First-principles data

Task: estimate the HSE06 result for Fe4Pd2Pt3 (space group Fmm2) (remark: doubtful: it includes the strain energy of another functional's geometry).
Answer: energy of mixing from Fe4Pd5 and Fe4Pt5 in the I4/mmm structure -11.58 meV/atom